Crystal	Space group	System	Functional	Remark	Result
NbCo2	#194	-0.8% (0001) biaxial strain	rVV10	-	density of states within about 0.4 eV of the Fermi level 1.497 states/eV per atom; largest spin moment on one atom 0.000 μB
NaAlGeSe4	#82	-	PBEsol	-	mean electron mass 0.55 electron masses
PdCuSbSeS	#36	-	SevenNet-0 (machine-learned potential)	-	bulk modulus 66 GPa
PtCo2Ni9	#123	pressure: 4 GPa	MACE-MPA-0 (machine-learned potential)	-	elastic constant C44 143.0 GPa; Poisson's ratio (Hill average) 0.307; longitudinal speed of sound in a polycrystal 6.131 km/s; transverse speed of sound in a polycrystal 3.236 km/s; elastic Debye temperature 481.3 K
IrPtAg2Al4	#99	ε_[100] = +1.5%, uniaxial	r2SCAN+SOC	-	volume 15.2 Å³ per atom
MnNi7	#229	-	HSE06	doubtful	energy of formation -0.03 eV per atom
YLiO2	P63/mmc	-	r2SCAN	-	hole mass (harmonic mean over directions) 1.393 m_e; median energy of the optical transitions 9.247 eV
TaWTi3C5	#160	-	PET-MAD-S 1.6 (machine-learned potential)	-	shear modulus (Hill average) 164.2 GPa; Young's modulus (Hill average) 402.4 GPa; elastic constant C11 454.4 GPa; elastic constant C12 122.0 GPa; elastic constant C13 156.4 GPa; elastic constant C33 421.7 GPa